Task: estimate the PBEsol result for the band of the Ge-H stretch of GeH bonded to Ge and Si (one mode per cell) at the reacting site after the step GeH3* → GeH* + H2(g) (at the two atoms of one dimer (Ge-GeH3 and Ge-H)) on otherwise H-covered Si(001)-2×1 (2.4 nm² cell) (remark: not checked against measurements; the product may have lower forms; rough, from few k-points).
Answer: total in-plane IR intensity per cell (both components added) 930 km/mol

Task: estimate the PBEsol result for the band of the bend of OH bonded to Si (one mode per cell) at the reacting site after the step O-H* + O-Hf(NEtMe)3* → (O)2Hf(NEtMe)2* + HNEtMe (earlier: Hf(NEtMe)4 binds at O-H and loses NEtMe as HNEtMe) on amorphous SiO2 with 4.1 OH per nm² (1.5 nm² cell) (remark: not checked against measurements; one small patch, and a learned potential made the glass; the product may have lower forms; rough, from few k-points).
Answer: total in-plane IR intensity per cell (both components added) 620 km/mol